Calculated properties

According to r2SCAN+rVV10, aniline adsorbed on bare Si(111), with adatoms and rest atoms (2×2) (coverage 0.65 per nm², intact) has a vacuum level shift upon adsorption of -0.35 eV.